Calculated properties

formula & space group & case & method & remark & result \\
\hline
InScO$_3$ & #156 & superlattice with a 3 + 3 repeat & DFT (PBEsol) & - & volume 12 Å3/atom \\
Bi$_2$MnTe$_4$ & - & 2D form, bilayer, one layer rotated by 180°, Te directly above Te & HSE03 & - & EA 3.9 eV \\
ordered SnS$_{1.5}$Se$_{0.5}$ & #156 & - & DFT-LDA & doubtful: it includes the strain energy of another functional's geometry & E$_{form}$ -0.4 eV/atom \\
ordered SnPbSeTe$_{0.5}$S$_{0.5}$ & #123 & superlattice with a 3 + 3 repeat & DFT (PBE) & - & volume 30 Å3/atom \\
HfSTe & - & 2D form, bilayer, one layer rotated by 180°, S directly above S & DFT-LDA & - & density of states within about 0.2 eV of the Fermi energy 0.240 states/eV per atom \\
ZrSnS2Te2 & P3m1 & - & DFT-LDA & - & volume 25 Å3/atom \\
dhcp palladium & - & - & DFT-LDA & doubtful & density of states within about 0.4 eV of the Fermi energy 1.722 states/eV per atom \\
ordered Mg$_{0.5}$Zn$_{0.5}$O & #187 & - & DFT (PBEsol) & - & volume 11 Å3/atom \\
Al$_4$Ru$_2$NbTi & #115 & - & DFT (PBE) & - & volume 15 Å3/atom \\
Bi$_2$S$_3$ (bismuth trisulfide) & - & 2D form & PBE+D3(BJ) & - & ionization potential (IP) 6.4 eV \\
Hf2TiSnC2O2 & Pm & 1 + 1 superlattice & r2SCAN meta-GGA & - & density of states within about 0.4 eV of the Fermi energy 0.168 states/eV per atom \\
ordered Sn$_{0.5}$Ge$_{0.5}$Te$_{0.5}$Se$_{0.5}$ & #6 & - & rev-vdW-DF2 & - & E$_{form}$ -0.2 eV/atom \\
SrCaCo2O4 & P4/mmm & 1 + 1 superlattice & PET-OMat-S (machine-learned potential) & - & Voigt–Reuss–Hill shear modulus 53.92 GPa; VRH Young's modulus 137.1 GPa; C11 194.2 GPa; C12 133.5 GPa; C13 25.80 GPa; C33 169.6 GPa \\
LaScTaNbO8 & Cm & 1 + 1 superlattice & DFT (PBEsol) & - & density ρ 6.116 g/cm3; average nearest-neighbour interatomic distance 1.968 angstrom; lattice constant a 14.94 angstrom; unit-cell edge length b 3.882 angstrom; length of lattice vector c 5.497 angstrom; lattice angle β of the conventional cell 94.20 ° \\
ordered In$_{0.5}$Ga$_{0.5}$Se$_{0.5}$Te$_{0.5}$ & - & 2D form & DFT-LDA & doubtful & EA 4.3 eV \\
Al$_{10}$WNb & #149 & superlattice with a 1 + 1 repeat & WC & doubtful: it includes the strain energy of another functional's geometry & E$_{form}$ -0.2 eV/atom \\
ordered YHf$_{0.5}$Ti$_{0.5}$C$_4$ & #47 & superlattice with a 2 + 2 repeat & DFT (PBE) & - & density of states within about 0.4 eV of the Fermi energy 0.233 states/eV per atom \\
ThNBr (thorium nitride bromide) & #129 & - & DFT (PBEsol) & doubtful: it relaxed to a cell whose proportions differ from the given one's by over 8% & C33 41.24 GPa; C44 36.21 GPa; Poisson's ratio (Hill) 0.228; longitudinal acoustic velocity (polycrystalline average) 3.572 km s⁻¹; shear sound speed (polycrystalline) 2.121 km s⁻¹; Debye temperature derived from elastic moduli 255.2 K \\
W4S4Se3Te & Pm & - & r²SCAN+D3(BJ) & - & electron effective mass 0.44 m₀ \\
ZnAl$_2$S$_4$ (zinc aluminum sulfide) & - & 2D form, bilayer, one layer rotated by 180°, S directly above S & r2SCAN meta-GGA & doubtful & work function φ 3.0 eV \\
GaScCu$_2$O$_4$ & #164 & superlattice with a 1 + 1 repeat & optB88-vdW & doubtful & direction-averaged hole mass m$_h$ (harmonic mean) 1.292 m₀ \\
Ag$_2$ScLaO$_4$ & #10 & superlattice with a 1 + 1 repeat & r2SCAN meta-GGA & - & volume 16 Å3/atom \\
TiGeSi & #22 & - & LAK & - & density of states within about 0.4 eV of the Fermi energy 0.327 states/eV per atom \\
ErSc & P-6m2 & - & PET-OMat-S (machine-learned potential) & - & volume 28 Å3/atom \\
Ge$_2$SbScSe$_5$ & - & 2D form & rev-vdW-DF2 & doubtful & ionization potential (IP) 5.1 eV \\
ScSbSe$_2$Te & - & 2D form, parallel bilayer, Te over a deeper Se site of the adjacent layer & PBE+D3(BJ) & doubtful & work function φ 3.8 eV \\
GaSe (gallium(II) selenide) & - & 2D form, two monolayers in the same orientation, selenium above gallium & HSE06 hybrid DFT & - & calculated band gap 2.5 eV \\
PtPdSi$_2$ & #31 & superlattice with a 2 + 2 repeat & PET-MAD-S 1.6 (machine-learned potential) & - & E$_{form}$ -0.6 eV/atom \\
ZnCdHg2S4 & P3m1 & 1 + 1 superlattice & GLLB-SC & - & electron effective mass 0.11 m₀ \\
AlCdC$_2$Ni$_6$ & #123 & superlattice with a 1 + 1 repeat & MACE-MPA-0 (machine-learned potential) & - & compression modulus 179 GPa \\
ordered In$_{0.75}$Al$_{0.25}$As$_{0.5}$P$_{0.5}$ & #38 & superlattice with a 1 + 1 repeat & DFT (PBE) & - & electron effective mass 0.04 m₀ \\
ordered HfNI$_{0.5}$Br$_{0.5}$ & - & 2D form, two monolayers in the same orientation, iodine above hafnium & PBE+D3(BJ) & doubtful & ionization potential (IP) 5.3 eV \\